crystal & case & functional & remark & formation energy taking CH4(g), H2O(g) and H2(g) as reference states [eV] \\
\hline
CH3CH2O adsorbed on Ru(0001) precovered with 1.3 hfac per nm² & 1.59 nm² cell, hfac: hexafluoroacetylacetonate & rev-vdW-DF2 & this method missed its lab check on clean surfaces & 0.48 \\